DFT results

Compound; Space group; Theory; Remark; ΔE_f [eV atom⁻¹]
BaSn2F6; Immm; DFT (LDA); doubtful: it includes the strain energy of another functional's geometry; -2.96